{"compound": "NOBr", "space_group": "Pnma", "system": "element: N, hole: whole", "method": "r2SCAN, with a whole hole", "first inflection point of the N K-edge with a full core hole [eV]": 400.6, "position of the lowest-energy peak in the nitrogen K-edge X-ray absorption spectrum calculated with a full 1s core hole [eV]": 400.96, "X-ray absorption cross section at the first maximum of the nitrogen K edge in the full-core-hole approximation [Mb]": 13.291, "position of the nitrogen K-edge absorption maximum in the full core-hole (FCH) approximation [eV]": 401.0}